- Ta4IrCu3 (Pmmm), uniaxial strain ε = +0.75% along [010]: r2SCAN longest distance from Ir to its first shell of neighbours 2.799 Å, mean transverse strain -0.318 %
- FeRuPt4Ni4 (P4mm), -0.75% biaxial strain in the (110) plane: MACE-MPA-0 (machine-learned potential) volume 13.3 Å³ per atom
- Ga5AlN4P2 (R3): PET-OMAD-S (machine-learned potential) formation energy -0.44 eV per atom
- CoIr2Ge4 (C2/m): r2SCAN volume 15.2 Å³ per atom
- ZnAl2HfN4 (I-42m): LDA formation energy -1.37 eV per atom
- HfAsO4F (C2/m): HSE06 lattice constant a 8.796 Å, lattice constant b 6.647 Å, lattice constant c 6.419 Å, density 6.251 g/cm³, mean distance to the nearest neighbour 1.781 Å, β of the conventional cell 107.7 °
- SnGe2O6 (P-31m): r2SCAN (remark: doubtful: two programs disagree under PBEsol) hole mass (harmonic mean over directions) 2.496 m_e
- PtB (Cmcm): r2SCAN density of states within about 0.2 eV of the Fermi level 0.335 states/eV per atom, mean Fermi velocity 5.911 10⁵ m/s